Calculated properties

r²SCAN gives an In atom (bonded to 5 O; 3.26 Å from the defect) at interstitial H (charge +1; as a hydroxyl; nearest metals Ga at 2.4 Å, Zn at 2.4 Å, Zn at 2.6 Å, Zn at 2.9 Å and Zn at 3.2 Å) in amorphous InGaZnO4 cooled from the melt at 270 K/ps (remark: such values missed their lab check, which had only other elements; a learned potential made the glass) a quadrupole coupling C_Q of ¹¹⁵In of -149 MHz and a field-gradient asymmetry η of 0.78.